r2SCAN with HSE06 band edges gives an oxygen vacancy (V(O)) in MgCd2ZnO4 (Imma) (Wyckoff position 8i (0.23, 0.25, 0.49)) (remark: further charges may be stable) a zero phonon line (hole capture at charge +1) of 1.73 eV, a relaxation energy (hole capture at charge +1) of 0.65 eV, a mean phonon energy (hole capture at charge +1) of 43 meV, a lower bound on the Huang Rhys factor (hole capture at charge +1) of 14.9, a classical barrier to nonradiative capture (hole capture at charge +1) of 0.46 eV and an emission peak if radiative (hole capture at charge +1) of 1.08 eV.
DFT-HSE06 gives a carbon-for-antimony substitution (C(Sb)) in Ca5Ga2Sb6 (Pbam) (4g site at (0.16, 0.82, 0)) a transition level above valence band (0/-1) of 0.02 eV and a transition level below conduction band (0/-1) of 0.35 eV.
DFT-HSE06 predicts that NpH2Br (R-3m) has a calculated layer band gap of 2.68 eV.
DFT-r2SCAN predicts that the (100) surface of LiCaGaN2 (P21/c) (ending in LiGa over N, from the bulk band edges) has an ionization energy of 3.78 eV.
DFT-r2SCAN gives the (1-10) surface of Na2ZrGe2O7 (P-1) (ending in O over O and Na) a filled surface states above valence top of 0.76 eV and a tensile surface stress averaged over directions of 1.2 N/m.
DFT-r2SCAN predicts that a U2N2Se(01-11) slab (P-3m1) (outermost layer N, subsurface U) has a tensile surface stress averaged over directions of 1.4 N/m.
DFT-r2SCAN predicts that a NASICON-type CaZr4(PO4)6(0001) slab (outermost layer Zr, subsurface 3 O, from the bulk band edges) has an ionization energy of 7.72 eV.
r2SCAN+rVV10 gives a LaCrSb3(010) slab (Pbcm) (outermost layer a half layer of La2Sb2, subsurface 2 Cr and, on the other side, outermost layer Sb, subsurface a half layer of La2Sb2 and Sb) a mean surface energy of 0.92 J/m² and a mean tensile surface stress averaged over directions of 0.8 N/m.